{"compound": "free-standing (101) slab of tetragonal (P42/nmc) ZrO₂ with 6 cation layers", "system": "indexed on a 3.6 × 3.6 × 5.2 Å cell, bare, doped with 2 Dy for Zr and 1 O vacancy per 45 Å² cell, dopants in the outermost cation layer", "method": "r2SCAN+rVV10", "remark": "not checked against measurements", "E_sol(Dy) per Dy, bixbyite Dy₂O₃ absorbed, monoclinic ZrO₂ expelled [eV per Dy]": -0.638, "vacuum-level step change ΔΔE_vac (doped minus undoped, dopant side minus opposite side) [eV]": -0.45}